| Crystal | System | Functional | Remark | Mean length of the stretching bonds [Å] |
|---|---|---|---|---|
| hydroxylated (-111)-oriented monoclinic HfO2 surface with 2.3 × 10¹⁴ terminal and 2.3 × 10¹⁴ bridging OH per cm² | band of the C-H stretch of CH2 bonded to Al and C (the lower in wavenumber of 2 such; one mode per cell) at the reacting site after the step O-H* + AlEt3 → O-AlEt2* + C2H6, 1.3 nm² cell | rev-vdW-DF2 | the product may have lower forms | 1.116 |